- triclinic Ga1 Hg1 I4 (space group P-1): DFT-LDA mean atomic volume 34.4 Å³/atom
- tetragonal ordered Cd0.2Hg0.4Zn0.4Te (space group I-4m2): MACE-MPA-0 (machine-learned potential) mean atomic volume 33.9 Å³/atom